Simulation summary

DFT (PBE) predicts that InAuS3 (C2/c) (+1.2% biaxial strain in the (100) plane) has a volume of 23.4 Å³/atom.
PBE+D3(BJ) gives AlB3N4 (Imm2) an electron effective mass m* of 0.66 m_0.
DFT (PBEsol) gives AuAl2Bi2 (C2/c) (-1% uniaxial strain along [001]) a lattice constant a of 11.74 angstrom, a lattice constant b of 6.266 angstrom, a lattice constant c of 6.364 angstrom, a D_calc of 9.528 g/cm^3, an average nearest-neighbor distance of 2.693 angstrom and a minimum first-shell distance around Al of 2.559 angstrom.
DFT (PBE) gives Na3As-type Li3P a lowest optical-branch frequency at the BZ center (negative for an imaginary mode) of 126.9 cm⁻¹.